{"formula": "La2AgCu3Al4", "sg": "P-4m2, no. 115", "case": "point defect Pt_Ag, 1 in 4", "xc": "OFR2", "DOS near EF (about ±0.4 eV) [states/eV per atom]": 0.627}
{"formula": "Zr4IrGa", "sg": "P4/mcc, no. 124", "case": "point defect Ir_Ga⁰, 24-atom cell", "xc": "DFT (r2SCAN)", "DOS near EF (about ±0.4 eV) [states/eV per atom]": 1.149}
{"formula": "NbW3S6Te2", "sg": "Cm", "case": "neutral S vacancy (site 4 of 6), 24-atom cell", "xc": "r²SCAN+D3(BJ)", "DOS near EF (about ±0.4 eV) [states/eV per atom]": 0.348}
{"formula": "Ni2Se3", "sg": "R-3c, no. 167", "xc": "PBEsol+SOC", "DOS near EF (about ±0.4 eV) [states/eV per atom]": 0.593}
{"formula": "Cu5NiAl6", "sg": "P2/m, no. 10", "xc": "DFT (r2SCAN)", "remark": "doubtful", "DOS near EF (about ±0.4 eV) [states/eV per atom]": 0.212}
{"formula": "Pb2Sn3HgTe6", "sg": "P-1", "case": "neutral Sn-on-Te antisite (next to 2 Hg, 1 Pb and 3 Sn), 36-atom cell", "xc": "r²SCAN+rVV10", "DOS near EF (about ±0.4 eV) [states/eV per atom]": 0.272}
{"formula": "SrIrIn4", "sg": "Pmma", "xc": "hybrid DFT (HSE06)", "DOS near EF (about ±0.4 eV) [states/eV per atom]": 0.226}
{"formula": "HfZrCoSi2", "sg": "C2/m, no. 12", "case": "point defect C_i⁰, 30-atom cell", "xc": "hybrid DFT (HSE06)", "DOS near EF (about ±0.4 eV) [states/eV per atom]": 0.362}
{"formula": "TiS (titanium monosulfide)", "sg": "P-6m2, no. 187", "case": "point defect Cl_S, 1 in 27", "xc": "r²SCAN+D3(BJ)", "DOS near EF (about ±0.4 eV) [states/eV per atom]": 0.272}
{"formula": "A15 Cr3Rh", "case": "point defect Fe_Cr, 1 in 24", "xc": "DFT (PBEsol)", "remark": "doubtful", "DOS near EF (about ±0.4 eV) [states/eV per atom]": 1.366, "degree of spin polarisation around EF [%]": -2.56, "net spin magnetic moment per cell [Bohr magnetons]": 0.360, "highest spin magnetic moment among all atomic sites [Bohr magnetons]": 1.470}
{"formula": "Ni2CuAl3", "sg": "P21/m, no. 11", "case": "point defect Cu_Ni⁰ (site 1 of 2), 24-atom cell", "xc": "DFT (LDA)", "DOS near EF (about ±0.4 eV) [states/eV per atom]": 0.274}
{"formula": "W2Sn2S7Se", "sg": "Cm", "case": "neutral S vacancy (site 5 of 5), 36-atom cell", "xc": "hybrid DFT (HSE06)", "DOS near EF (about ±0.4 eV) [states/eV per atom]": 0.184}
{"formula": "Pt8AgAu", "sg": "P2/m, no. 10", "xc": "r²SCAN+SOC", "DOS near EF (about ±0.4 eV) [states/eV per atom]": 1.103}
{"formula": "Sr2NiCu3Si2", "sg": "P3m1, no. 156", "case": "point defect Si_Cu⁰ (site 1 of 3), 32-atom cell", "xc": "hybrid DFT (HSE06)", "DOS near EF (about ±0.4 eV) [states/eV per atom]": 0.317}
{"formula": "GaAl2N2As", "sg": "P3m1, no. 156", "case": "point defect V_As⁰ (site 1 of 2), 48-atom cell", "xc": "HISS", "DOS near EF (about ±0.4 eV) [states/eV per atom]": 0.097}
{"formula": "cubic Laves phase YbFe2", "case": "point defect Ni_Fe, 1 in 16", "xc": "hybrid DFT (HSE06)", "DOS near EF (about ±0.4 eV) [states/eV per atom]": 0.702, "degree of spin polarisation around EF [%]": -73.10, "net spin magnetic moment per cell [Bohr magnetons]": 36.65, "highest spin magnetic moment among all atomic sites [Bohr magnetons]": 2.796}
{"formula": "Ta2W", "sg": "C2/m, no. 12", "xc": "r²SCAN+D3(BJ)-ATM+SOC", "DOS near EF (about ±0.4 eV) [states/eV per atom]": 0.944}
{"formula": "Mg3LaRh8", "sg": "Cm, no. 8", "case": "point defect Mg_Rh⁰ (site 2 of 4), 36-atom cell", "xc": "SG4", "DOS near EF (about ±0.4 eV) [states/eV per atom]": 0.886}
{"formula": "Ba2Nb13AgO18", "sg": "Fmm2, no. 42", "xc": "DFT (PBEsol)", "DOS near EF (about ±0.4 eV) [states/eV per atom]": 0.325}
{"formula": "Sc3Pt2Sn3", "sg": "P31m", "case": "neutral Sc-on-Sn antisite, 24-atom cell", "xc": "DFT (PBEsol)", "DOS near EF (about ±0.4 eV) [states/eV per atom]": 0.512}
{"formula": "Sr2Ir4InGe3", "sg": "C222", "case": "Cu substituting for Ge (4-fold site), 1 in 9", "xc": "r²SCAN+D3(BJ)-ATM+SOC", "DOS near EF (about ±0.4 eV) [states/eV per atom]": 0.392}
{"formula": "W4CoCuAl10", "sg": "P4/mmm, no. 123", "xc": "DFT (PBEsol)", "DOS near EF (about ±0.4 eV) [states/eV per atom]": 0.352, "degree of spin polarisation around EF [%]": -36.78, "highest spin magnetic moment among all atomic sites [Bohr magnetons]": 1.228}
{"formula": "Ti8GaC4", "sg": "C2/m, no. 12", "case": "point defect Sc_Ti (site 2 of 2), 1 in 16", "xc": "DFT (PBEsol)", "remark": "doubtful: it relaxed to a cell whose proportions differ from the given one's by over 8%", "DOS near EF (about ±0.4 eV) [states/eV per atom]": 0.616}
{"formula": "Hf2Ir5Pt", "sg": "Pbam, no. 55", "xc": "vdW-DF-C09", "DOS near EF (about ±0.4 eV) [states/eV per atom]": 0.603}